According to HLE16, the point defect Fe$_{\mathrm{V}}$ in MgVO$_3$ (Cmcm, orthorhombic) (on 1 of 8 sublattice sites) has a total spin magnetic moment of the cell of 11 μ_B and a largest local spin magnetic moment μ$_{spin}$ of 3.873 μ_B.
At the GGA-PBEsol level, Li substituting for Si in SiO2 (I-42d) (6.25% Li) shows a total spin magnetic moment of the cell of 3 μ_B and a largest local spin magnetic moment μ$_{spin}$ of 0.507 μ_B.
At the PBEsol+U level, the neutral point defect V$_{\mathrm{O}}$ (site 4 of 4) in Ba$_2$SrTi$_3$O$_9$ (Cmm2, orthorhombic) (supercell of 30 atoms) shows a total spin magnetic moment of the cell of 2 μ_B and a largest local spin magnetic moment μ$_{spin}$ of 0.426 μ_B.
According to r²SCAN, a neutral Ge vacancy (site 1 of 2) in SnGe2Si5 (Pmm2) (32-atom cell) has a total spin magnetic moment of the cell of 0.067 μ_B and a largest local spin magnetic moment μ$_{spin}$ of 0.013 μ_B.
At the r²SCAN level, the point defect Br$_{\mathrm{O}}$ in ilmenite-type magnesium metatitanate (on 1 of 24 sublattice sites) (remark: doubtful: the cell isn't fully relaxed) shows a total spin magnetic moment of the cell of 1 μ_B and a largest local spin magnetic moment μ$_{spin}$ of 0.347 μ_B.
At the r²SCAN level, the point defect Ag$_{\mathrm{Mg}}$ in wurtzite magnesium selenide (on 1 of 24 sublattice sites) shows a total spin magnetic moment of the cell of 1 μ_B and a largest local spin magnetic moment μ$_{spin}$ of 0.283 μ_B.
According to r2SCAN+D3(BJ)-ATM, the point defect Bi$_{\mathrm{Se}}$ in AgIn$_2$PSe$_2$ (I$\bar{4}$m2, tetragonal) (on 1 of 10 sublattice sites) has a total spin magnetic moment of the cell of 1 μ_B and a largest local spin magnetic moment μ$_{spin}$ of 0.299 μ_B.
According to r²SCAN, the point defect Ti$_{\mathrm{Mg}}$ (site 2 of 2) in magnesium orthovanadate (Cmce, orthorhombic) (on 1 of 6 sublattice sites) has a total spin magnetic moment of the cell of 2 μ_B and a largest local spin magnetic moment μ$_{spin}$ of 0.627 μ_B.
At the r2SCAN+D4 level, the point defect P$_{\mathrm{S}}$ (site 2 of 2) in ordered SrS$_{0.8}$Se$_{0.2}$ (C2/m, monoclinic) (on 1 of 12 sublattice sites) shows a total spin magnetic moment of the cell of 1 μ_B and a largest local spin magnetic moment μ$_{spin}$ of 0.654 μ_B.
According to GGA-PBEsol, the point defect In$_{\mathrm{Si}}$ (site 1 of 2) in two-layer pseudowollastonite (calcium metasilicate) (on 1 of 6 sublattice sites) has a total spin magnetic moment of the cell of 0.982 μ_B and a largest local spin magnetic moment μ$_{spin}$ of 0.174 μ_B.
At the r2SCAN+rVV10 level, the neutral point defect V$_{\mathrm{Co}}$ in SrCoGe$_2$ (R$\bar{3}$m, rhombohedral) (supercell of 32 atoms) (remark: doubtful) shows a total spin magnetic moment of the cell of 6.053 μ_B.
According to rVV10, a neutral V vacancy (8-fold site) in V3O7 (Pmmn) (40-atom cell) has a total spin magnetic moment of the cell of 1 μ_B and a largest local spin magnetic moment μ$_{spin}$ of 0.709 μ_B.
According to r²SCAN, the neutral point defect V$_{\mathrm{Co}}$ in Zr$_2$Ir$_2$CoNiAl$_2$ (P$\bar{4}$m2, tetragonal) (supercell of 32 atoms) (remark: doubtful) has a total spin magnetic moment of the cell of 2.209 μ_B.
According to GGA-PBEsol, the neutral point defect V$_{\mathrm{K}}$ in KCu$_2$BiCl$_6$ (R$\bar{3}$, rhombohedral) (supercell of 40 atoms) has a total spin magnetic moment of the cell of 1 μ_B and a largest local spin magnetic moment μ$_{spin}$ of 0.102 μ_B.
At the GGA-PBEsol level, the point defect Cl$_{\mathrm{S}}$ in ordered CuGa$_{0.5}$Al$_{0.5}$SSe (C2, monoclinic) (x_Cl = 25%) (remark: doubtful: the moment doesn't fit the electron count, so bands are partly filled on this k-mesh) shows a total spin magnetic moment of the cell of 0.667 μ_B and a largest local spin magnetic moment μ$_{spin}$ of 0.148 μ_B.
According to GGA-PBEsol, the point defect Cu$_{\mathrm{Ca}}$ (next to 5 Br and 1 Cl) in ordered CaBr$_{1.5}$Cl$_{0.5}$ (Pm, monoclinic) (on 1 of 8 sublattice sites) has a total spin magnetic moment of the cell of 1 μ_B and a largest local spin magnetic moment μ$_{spin}$ of 0.459 μ_B.